Computed values

Formula, Space group, Method, Result
Al₂C₂MoTi₃, P3m1, hybrid DFT (HSE06), stiffness matrix element C33 318.7 GPa; stiffness matrix element C44 137.6 GPa; polycrystalline Poisson's ratio ν (Hill average) 0.180; v_L (polycrystal) 8.432 km s⁻¹; v_t (polycrystal) 5.266 km s⁻¹; Debye temperature derived from elastic moduli 726.6 K
C₂Nb₃P₂Ti, P3m1, DFT-PBEsol, stiffness matrix element C33 406.6 GPa; stiffness matrix element C44 210.2 GPa; polycrystalline Poisson's ratio ν (Hill average) 0.228; v_L (polycrystal) 8.166 km s⁻¹; v_t (polycrystal) 4.848 km s⁻¹; Debye temperature derived from elastic moduli 679.1 K
Al₅CuNbTi, P4/mmm, DFT-PBEsol, stiffness matrix element C33 212.8 GPa; stiffness matrix element C44 77.97 GPa; polycrystalline Poisson's ratio ν (Hill average) 0.250; v_L (polycrystal) 6.971 km s⁻¹; v_t (polycrystal) 4.023 km s⁻¹; Debye temperature derived from elastic moduli 535.4 K
Ag2Cu2InSn, I4mm, DFT-PBEsol, stiffness matrix element C33 160.6 GPa; stiffness matrix element C44 4.80 GPa; polycrystalline Poisson's ratio ν (Hill average) 0.426
Ca₂F₆Sr, P-31m, DFT-PBEsol, stiffness matrix element C33 49.29 GPa; stiffness matrix element C44 34.56 GPa; polycrystalline Poisson's ratio ν (Hill average) 0.317; v_L (polycrystal) 5.245 km s⁻¹; v_t (polycrystal) 2.713 km s⁻¹; Debye temperature derived from elastic moduli 353.9 K
Al₄Ba, I4/mmm, DFT-PBEsol, stiffness matrix element C33 115.8 GPa; stiffness matrix element C44 33.43 GPa; polycrystalline Poisson's ratio ν (Hill average) 0.244; v_L (polycrystal) 5.344 km s⁻¹; v_t (polycrystal) 3.110 km s⁻¹; Debye temperature derived from elastic moduli 361.7 K
Pt₂SSe, P-4m2, DFT-PBEsol, stiffness matrix element C33 296.7 GPa; stiffness matrix element C44 22.03 GPa; polycrystalline Poisson's ratio ν (Hill average) 0.403; v_L (polycrystal) 4.016 km s⁻¹; v_t (polycrystal) 1.618 km s⁻¹; Debye temperature derived from elastic moduli 201.8 K
Ca₂Pt₃Rh, R-3m, DFT-PBEsol, "stiffness matrix element C33 260.2 GPa; stiffness matrix element C44 64.39 GPa; orientationally averaged unscreened plasma frequency 4.087 eV; basal-plane Drude plasma energy ħω_p 4.143 eV; c-axis Drude plasma frequency 3.971 eV; bulk resistivity × MFP, directional mean 18.10 10⁻¹⁶ Ω m²"